DFT results

| compound | space group | case | method | mean distance from Si to 4 Si neighbours (for the defect's Si) [Å] |
|---|---|---|---|---|
| 4H-SiC | P6₃mc | defect pair of a C vacancy and a Si-on-C antisite, polytype 4H, defect charge +1, local symmetry C1 | HSE06 at r2SCAN's lattice | 2.186 |